{"compound": "Pb3CdS2Se2", "space_group": "R3m", "system": "-1.5% uniaxial strain along [11-20]", "method": "HSE", "calculated band gap [eV]": 1.0}
{"compound": "Hf3Si2", "space_group": "P4/mbm, no. 127", "system": "(110) in-plane biaxial strain of -3%", "method": "r²SCAN", "calculated band gap [eV]": 0.0}
{"compound": "Ba4MnZn3Ge4", "space_group": "I-42m", "method": "HSEsol", "calculated band gap [eV]": 0.0}
{"compound": "HfTiPd", "space_group": "P4/nmm", "system": "on the lattice of HfTiCu", "method": "HISS+SOC", "calculated band gap [eV]": 0.0}
{"compound": "PdSi2", "space_group": "Fm-3m, no. 225", "system": "keeping the PdAl2 lattice", "method": "LDA", "calculated band gap [eV]": 0.0}
{"compound": "Ca3Mg3Zn2", "space_group": "P-62m, no. 189", "method": "GGA-PBEsol", "calculated band gap [eV]": 0.0}
{"compound": "LiMgPtSb", "space_group": "F-43m, no. 216", "method": "N12", "calculated band gap [eV]": 0.0}
{"compound": "Ag2CuPS4", "space_group": "I-4, no. 82", "method": "LDA (VWN)", "calculated band gap [eV]": 0.9}
{"compound": "La6Cu2SiGeSe14", "space_group": "P3, no. 143", "method": "HSE", "calculated band gap [eV]": 2.3}
{"compound": "MgSnGe2O6", "space_group": "R3, no. 146", "method": "r²SCAN", "calculated band gap [eV]": 3.3}
{"compound": "BeZn2Te3", "space_group": "P3m1", "method": "PBEsol+D3(BJ)", "calculated band gap [eV]": 1.7}
{"compound": "GdCuO2", "space_group": "R-3m, no. 166", "method": "DD-RSH-CAM", "remark": "doubtful: the k-points may have missed a band edge, or a crossing of bands", "calculated band gap [eV]": 4.6}
{"compound": "ZrIrCuZn", "space_group": "I-4m2, no. 119", "system": "keeping the ZrIrPtZn lattice", "method": "HSE12s+SOC", "calculated band gap [eV]": 0.0}
{"compound": "Pt8Co2ZnHg", "space_group": "I4/mmm, no. 139", "method": "HSE", "calculated band gap [eV]": 0.0}
{"compound": "RuCuAl", "space_group": "P-3m1, no. 164", "method": "HSE12", "calculated band gap [eV]": 0.0}
{"compound": "Zn2GeSiN4", "space_group": "I-4, no. 82", "system": "(001) in-plane biaxial strain of -2%", "method": "HSE", "calculated band gap [eV]": 4.2}
{"compound": "Ga2AlP2Sb", "space_group": "Imm2", "method": "r²SCAN", "calculated band gap [eV]": 1.0}
{"compound": "NbSn3S8", "space_group": "P-3m1, no. 164", "method": "r²SCAN+SOC", "calculated band gap [eV]": 0.0}
{"compound": "Mo3AlGa2Sb3", "space_group": "Fmm2, no. 42", "method": "r²SCAN+SOC", "calculated band gap [eV]": 0.0}
{"compound": "Ge2SeS2", "space_group": "Cc, no. 9", "method": "revPBE0", "calculated band gap [eV]": 2.9}
{"compound": "Mn3Co", "space_group": "Pm-3m, no. 221", "method": "mBEEF", "remark": "doubtful", "calculated band gap [eV]": 0.0}
{"compound": "K2SnNbO6", "space_group": "Fm-3m, no. 225", "method": "MS0", "calculated band gap [eV]": 0.0}
{"compound": "YHf2TaO8", "space_group": "I-4m2, no. 119", "method": "HSE", "calculated band gap [eV]": 4.7}
{"compound": "Ba2ZnO3", "space_group": "Immm, no. 71", "system": "keeping the Sr2ZnO3 lattice", "method": "HSE", "calculated band gap [eV]": 1.7}